Computed values

According to DFT (r2SCAN), Ca₂MoCu in Pmma, no. 51 has an energy of formation of 0.01 eV/atom.

According to r²SCAN+rVV10, Li₂CrNb₂S₆ in P3̄m1, no. 164 has an energy of formation of -1.36 eV/atom.

According to r²SCAN+rVV10, ScSbN in Cmce, no. 64 has an energy of formation of -1.43 eV/atom.

According to DFT (r2SCAN), Pd3C2 in R-3m has an energy of formation of 0.27 eV/atom.

At the DFT-PBEsol level, Rb3Cu4F12 in Im-3m shows an energy of formation of -1.93 eV/atom.

At the r²SCAN+U level, BaCo₂RuO₅ in Cm, no. 8 shows an energy of formation of -1.69 eV/atom.

According to r²SCAN+rVV10, Zr2Te5 in P21/m has an energy of formation of -0.92 eV/atom.

At the DFT (r2SCAN) level, MnPtGa in F4̄3m, no. 216 shows an energy of formation of -0.55 eV/atom.

According to DFT (r2SCAN), Cu₃Zn₂O₅ in P4̄m2, no. 115 has an energy of formation of -1.08 eV/atom.

At the DFT (r2SCAN) level, Pt₂TiGe in Pmm2, no. 25 shows an energy of formation of -0.77 eV/atom.

According to DFT (r2SCAN), BaAlSn₃ in C2/m, no. 12 has an energy of formation of -0.39 eV/atom.

According to r²SCAN+rVV10, Al₂TiS₄ in I4̄2d, no. 122 has an energy of formation of -1.34 eV/atom.

At the DFT (r2SCAN) level, SrGa₂GeN₄ in Ama2, no. 40 shows an energy of formation of -0.57 eV/atom.

According to r²SCAN+rVV10, Cu₅Te₂F in I4̄c2, no. 120 has an energy of formation of -0.25 eV/atom.

At the DFT (r2SCAN) level, In2Ge3N4 in P21/m shows an energy of formation of -0.10 eV/atom.

At the DFT (r2SCAN) level, Sr₂MoOS₃ in Pc, no. 7 shows an energy of formation of -2.00 eV/atom.

At the r²SCAN+rVV10 level, selenium (Se) in P3̄m1, no. 164 (spin-restricted) shows an energy of formation of 0.19 eV/atom. When Se (amorphous) is measured, the formation enthalpy is 5 kJ/mol (relative to trigonal Se).

According to DFT (r2SCAN), MoRh7 in P-6m2 has an energy of formation of -0.09 eV/atom.

According to r²SCAN+rVV10, diphosphorus triselenide (P₂Se₃) in P2₁/c, no. 14 has an energy of formation of -0.07 eV/atom.

At the r²SCAN+U level, MnFeGa2Rh4O12 in P1 shows an energy of formation of -1.48 eV/atom.

According to DFT (r2SCAN), Ta₃Mo₃C in P2₁/m, no. 11 has an energy of formation of -0.30 eV/atom.

At the DFT (r2SCAN) level, Ba₂VO₄ in I4/mmm, no. 139 shows an energy of formation of -2.96 eV/atom.

According to DFT (r2SCAN), Mg2Zn2SiN4 in Pbca has an energy of formation of -0.68 eV/atom.

At the DFT (r2SCAN) level, BaCo₂NbN₃ in P2₁/m, no. 11 shows an energy of formation of -0.66 eV/atom.